Simulation summary

Task: estimate the LDA (VWN) result for the (110) surface of B2 LuAu (space group Pm-3m) (7.4 Å film) (remark: doubtful).
Answer: mean density of states in a window of roughly ±0.2 eV centred on E<sub>F</sub> 0.705 states/eV per atom

Q: What does DFT-PBE give for L10 AuAg(101) (14.4 Å thin film)?
A: The mean density of states in a window of roughly ±0.2 eV centred on E<sub>F</sub> is 0.300 states/eV per atom.

Q: What does DFT (LDA) give for Cd(001) (space group I4/mmm) (4.3 Å thin film) (remark: doubtful)?
A: The mean density of states in a window of roughly ±0.2 eV centred on E<sub>F</sub> is 0.558 states/eV per atom.

Task: estimate the DFT-PBE result for PtPdSi(100) (space group I-4m2) (10.1 Å thin film).
Answer: mean density of states in a window of roughly ±0.2 eV centred on E<sub>F</sub> 0.378 states/eV per atom

Task: estimate the DFT-PBEsol result for NbMoN<sub>2</sub>(11-20) (space group P-6m2) (8.8 Å thin film).
Answer: mean density of states in a window of roughly ±0.2 eV centred on E<sub>F</sub> 0.379 states/eV per atom

Q: What does DFT-PBEsol give for BaHg(110) (space group Pm-3m) (14.4 Å thin film)?
A: The mean density of states in a window of roughly ±0.2 eV centred on E<sub>F</sub> is 0.799 states/eV per atom.

Q: What does DFT-PBE give for TiGeSi(001) (space group C2/c) (8.7 Å thin film)?
A: The mean density of states in a window of roughly ±0.2 eV centred on E<sub>F</sub> is 0.767 states/eV per atom.

Task: estimate the DFT-PBE result for TiSe (space group Pnma).
Answer: mean density of states in a window of roughly ±0.2 eV centred on E<sub>F</sub> 0.544 states/eV per atom

Task: estimate the DFT-PBEsol result for Fe<sub>5</sub>Ni<sub>2</sub>(100) (space group C2/m) (8.2 Å thin film).
Answer: mean density of states in a window of roughly ±0.2 eV centred on E<sub>F</sub> 1.133 states/eV per atom, spin polarization near E<sub>F</sub> -41.43 % and maximum spin magnetic moment on a single atom 2.598 μ_B

Task: estimate the DFT-PBE result for the (11-20) surface of PdAgCuIn (space group P3m1) (4.6 Å film) (remark: doubtful).
Answer: mean density of states in a window of roughly ±0.2 eV centred on E<sub>F</sub> 0.605 states/eV per atom

Task: estimate the DFT-PBEsol result for TaW2Mo (space group Cmm2).
Answer: mean density of states in a window of roughly ±0.2 eV centred on E<sub>F</sub> 0.388 states/eV per atom, average electron speed at the Fermi level 7.375 10⁵ m/s, G<sub>VRH</sub> 128.3 GPa, polycrystalline Young's modulus (Hill) 334.5 GPa, Poisson's ratio (Hill) 0.304 and polycrystalline P-wave velocity 5.221 km s⁻¹

Task: estimate the r²SCAN+rVV10 result for AgInCuSn (space group Pmn2<sub>1</sub>).
Answer: mean density of states in a window of roughly ±0.2 eV centred on E<sub>F</sub> 0.337 states/eV per atom

Task: estimate the DFT-r2SCAN result for MoAl<sub>5</sub>(10-10) (space group P6<sub>3</sub>22) (4.2 Å thin film).
Answer: mean density of states in a window of roughly ±0.2 eV centred on E<sub>F</sub> 0.577 states/eV per atom

Q: What does DFT-PBEsol give for W(110) (space group Im-3m) (6.7 Å thin film)?
A: The mean density of states in a window of roughly ±0.2 eV centred on E<sub>F</sub> is 0.892 states/eV per atom.

Task: estimate the DFT-PBEsol result for ThCr2Si2-type BaNi<sub>2</sub>As<sub>2</sub>.
Answer: mean density of states in a window of roughly ±0.2 eV centred on E<sub>F</sub> 0.781 states/eV per atom

Task: estimate the DFT-PBEsol result for Nb<sub>2</sub>Mo<sub>3</sub> (space group C2/m).
Answer: mean density of states in a window of roughly ±0.2 eV centred on E<sub>F</sub> 0.539 states/eV per atom, G<sub>VRH</sub> 97.26 GPa, polycrystalline Young's modulus (Hill) 257.3 GPa, Poisson's ratio (Hill) 0.323, polycrystalline P-wave velocity 6.162 km s⁻¹ and transverse wave speed c<sub>T</sub> in a polycrystalline solid 3.154 km s⁻¹

Task: estimate the DFT-PBE result for B2 CoFe(110) (space group Pm-3m) (5.9 Å thin film).
Answer: mean density of states in a window of roughly ±0.2 eV centred on E<sub>F</sub> 0.696 states/eV per atom, spin polarization near E<sub>F</sub> -62.77 % and maximum spin magnetic moment on a single atom 2.918 μ_B

Q: What does DFT-r2SCAN give for FeB-type TiSi (space group Pnma)?
A: The mean density of states in a window of roughly ±0.2 eV centred on E<sub>F</sub> is 0.276 states/eV per atom.

Q: What does r²SCAN+SOC give for Ta<sub>2</sub>CN(100) (space group Imm2) (7.4 Å thin film)?
A: The mean density of states in a window of roughly ±0.2 eV centred on E<sub>F</sub> is 0.511 states/eV per atom.

Task: estimate the PW91 result for the (0001) surface of RhRu2 (space group P-3m1) (13.2 Å film).
Answer: mean density of states in a window of roughly ±0.2 eV centred on E<sub>F</sub> 1.399 states/eV per atom

Q: What does DFT-PBEsol give for the (11-20) surface of L11 NiCu (space group R-3m) (7.4 Å film)?
A: The mean density of states in a window of roughly ±0.2 eV centred on E<sub>F</sub> is 1.207 states/eV per atom.

Task: estimate the DFT-PBE result for HfZr(11-20) (space group P-6m2) (12.9 Å thin film) (remark: doubtful).
Answer: mean density of states in a window of roughly ±0.2 eV centred on E<sub>F</sub> 0.913 states/eV per atom

Q: What does DFT-PBEsol give for the (110) surface of CoAgAl2 (space group P4mm) (6.8 Å film)?
A: The mean density of states in a window of roughly ±0.2 eV centred on E<sub>F</sub> is 0.585 states/eV per atom and the maximum spin magnetic moment on a single atom is 0.000 μ_B.

Task: estimate the DFT (LDA) result for TaPbSe<sub>2</sub>(11-20) (space group P-6m2) (7.0 Å thin film) (remark: doubtful).
Answer: mean density of states in a window of roughly ±0.2 eV centred on E<sub>F</sub> 0.401 states/eV per atom

Q: What does DFT-PBE give for the (001) surface of Hf2TiC3 (space group Immm) (9.6 Å film)?
A: The mean density of states in a window of roughly ±0.2 eV centred on E<sub>F</sub> is 0.250 states/eV per atom.

Task: estimate the DFT (LDA) result for CaFe<sub>2</sub>PAs(100) (space group I4mm) (7.8 Å thin film) (remark: doubtful).
Answer: mean density of states in a window of roughly ±0.2 eV centred on E<sub>F</sub> 1.138 states/eV per atom

Q: What does DFT (LDA) give for W<sub>3</sub>Mo(010) (space group Cmmm) (8.9 Å thin film)?
A: The mean density of states in a window of roughly ±0.2 eV centred on E<sub>F</sub> is 0.724 states/eV per atom.

Q: What does DFT-PBEsol give for Li<sub>2</sub>AgSn(110) (space group Fm-3m) (8.9 Å thin film) (remark: doubtful)?
A: The mean density of states in a window of roughly ±0.2 eV centred on E<sub>F</sub> is 0.347 states/eV per atom.

Q: What does DFT-PBE give for TaMoN<sub>2</sub> (space group P-3m1)?
A: The mean density of states in a window of roughly ±0.2 eV centred on E<sub>F</sub> is 0.404 states/eV per atom and the average electron speed at the Fermi level is 5.991 10⁵ m/s.

Task: estimate the MS2 result for a (110) thin film of Sn (~10 Å thick) (remark: doubtful).
Answer: mean density of states in a window of roughly ±0.2 eV centred on E<sub>F</sub> 0.630 states/eV per atom

Q: What does DFT-r2SCAN give for a (311) thin film of Rh (around 11 angstroms thick, outermost rhodium swapped out for cobalt) (remark: doubtful)?
A: The mean density of states in a window of roughly ±0.2 eV centred on E<sub>F</sub> is 1.242 states/eV per atom.

Q: What does DFT (LDA) give for the (010) surface of Pd7Se2 (space group P21/c) (10.7 Å film)?
A: The mean density of states in a window of roughly ±0.2 eV centred on E<sub>F</sub> is 0.613 states/eV per atom.